Computed values

At the DFT (r2SCAN) level, a Ba2 O4 Th1(010) slab (space group Pbca) shows a specific surface energy of 0.76 J/m2.
At the DFT (r2SCAN) level, a B2 Mg1 Rh3(10-10) slab (space group P6/mmm) shows a specific surface energy of 1.86 J/m2.
According to DFT (r2SCAN), the (10-13) surface of RhB (space group P63/mmc) has a specific surface energy of 2.15 J/m2.
According to r²SCAN+rVV10, a Ru1 S6 Ta3(0001) slab (space group P6_322) has a specific surface energy of 1.19 J/m2.
According to DFT (r2SCAN), the (10-10) surface of Y3SiN2 (space group P63/mmc) has a specific surface energy of 1.00 J/m2.
At the DFT (r2SCAN) level, a Ni1 Pd1 Si2(011) slab (space group Pmc2_1) (no spin) shows a specific surface energy of 1.64 J/m2.
According to r²SCAN+rVV10, a Pt1 S1 Se1(11-20) slab (space group P3m1) has a specific surface energy of 1.38 J/m2.
According to DFT (r2SCAN), a (101) slab of behierite (tantalum borate) has a specific surface energy of 1.00 J/m2.
According to DFT (r2SCAN), a Ga1 N1 Sn1 Sr2(100) slab (space group P2_1/m) has a specific surface energy of 0.59 J/m2.
According to DFT (r2SCAN), an Al1 Ge1 O5 Y1(100) slab (space group Pbam) has a specific surface energy of 1.56 J/m2.
According to DFT (r2SCAN), the (310) surface of MgCdZn2O4 (space group Pm) has a specific surface energy of 1.11 J/m2.
According to DFT (r2SCAN), an Au2 Ba1 Pd3(10-11) slab (space group P6/mmm) has a specific surface energy of 1.23 J/m2.
According to r²SCAN+rVV10, a Cu1 Li3 O3(101) slab (space group P4_2/mnm) has a specific surface energy of 0.85 J/m2.
According to DFT (r2SCAN), a Cu1 N1 Ni3(210) slab (space group Pm-3m) has a specific surface energy of 2.03 J/m2.
According to DFT (r2SCAN), a Hf4 O1(110) slab (space group Cmce) has a specific surface energy of 2.10 J/m2.
According to DFT (r2SCAN), a Cu3 Sn1(001) slab (space group Cmcm) has a specific surface energy of 1.01 J/m2.
According to DFT (PBEsol), the (111) surface of MoZn7 (space group Fm-3m) has a specific surface energy of 1.32 J/m2.
According to r²SCAN+rVV10, an As1 Ge1 Y2(131) slab (space group Cmcm) has a specific surface energy of 1.23 J/m2.
According to DFT (r2SCAN), a pyrochlore gadolinium ruthenate(211) slab (remark: may be polar) has a specific surface energy of 1.68 J/m2.
At the DFT (r2SCAN) level, a Mn1 Pt2 Si1(001) slab (space group Pnma) shows a specific surface energy of 1.47 J/m2.
According to r²SCAN+U, an ilmenite-type magnesium metagermanate(10-17) slab (space group R-3) has a specific surface energy of 1.31 J/m2.
According to DFT (r2SCAN), a Na1 O3 Pa1(100) slab (space group Pm-3m) has a specific surface energy of 0.76 J/m2.
At the DFT (r2SCAN) level, an anti-CdI2-type dititanium oxide(01-11) slab shows a specific surface energy of 1.82 J/m2.
At the DFT (r2SCAN) level, an Al4 W1(021) slab (space group Cm) shows a specific surface energy of 1.56 J/m2.
According to DFT (r2SCAN), the (111) surface of Gd24ScGa7O48 (space group Cm) has a specific surface energy of 1.28 J/m2.
At the DFT (PBEsol) level, a Ga1 Hf3 N2(10-12) slab (space group P6_3/mmc) shows a specific surface energy of 2.03 J/m2.
At the RPBE level, the (001) surface of InSn3Bi (space group P21/m) shows a specific surface energy of 0.20 J/m2.
At the DFT (r2SCAN) level, a Ho2 In1(11-20) slab (space group P6_3/mmc) shows a specific surface energy of 0.99 J/m2.
According to DFT (r2SCAN), a C2 Hf1 Ta3(10-11) slab (space group P-3m1) has a specific surface energy of 2.81 J/m2.
According to DFT (r2SCAN), an Al3 Co2 La3(001) slab (space group Cmcm) has a specific surface energy of 0.85 J/m2.
At the r²SCAN+rVV10 level, a Hg4 In5 Se1(20-3) slab (space group R-3m) shows a specific surface energy of 0.51 J/m2.
At the DFT (r2SCAN) level, a Cu2 Pt3 Sr1(30-31) slab (space group P6/mmm) shows a specific surface energy of 1.56 J/m2.